[a learned potential, on a structure that the potential relaxed and DFT didn't] CuGa3O5 in P-1: mean atomic volume of the structure optimised with a machine-learned potential and not with DFT = 10.68 Å³ per atom, formation energy from a machine-learning potential on its own relaxed structure without DFT relaxation = -1.951 eV/atom, MLIP energy above competing phases (MLIP-relaxed structure, no DFT relaxation) = 51 meV atom⁻¹